First-principles data

Ruddlesden-Popper-type Sr₄Zr₃O₁₀, (001) film at +2% biaxial strain, space group P21/c | r²SCAN+rVV10 (remark: not checked against measurements; the Ruddlesden-Popper cell can't hold tilts that may lower it) | effective number of nearest neighbors around Zr 6 | Δr_max(Zr) from the ideal site 0.12 angstrom | Δr_max(O) from the ideal site 0.47 angstrom